At the PBEsol on r²SCAN geometries level, a recoiling N atom in Si3N4 (β-Si3N4 structure, off the threefold axes, bonded to 3 Si, 182-atom cell at 0 K, kicked along [0.1 -0.05 -0.05 1], 38° from pointing at a bonded neighbour, on a line that passes 1.1 Å from the Si atom 1.4 Å ahead, one trajectory after a recoil of 20.6 eV) (remark: not checked against measurements) shows a stored defect energy after relaxation of 10.22 eV.